{"compound": "B₃N₂P", "space_group": "I4̄m2, No. 119", "system": "-1% biaxial strain in the (100) plane", "method": "HSE06@PBE", "theoretical direct gap E_g,dir [eV]": 2.388}
{"compound": "ordered Ga₀.₅Al₀.₅Sb", "space_group": "P4̄m2, No. 115", "method": "PET-OMat-S (machine-learned potential)", "cell volume per atom [Å³ per atom]": 30.1}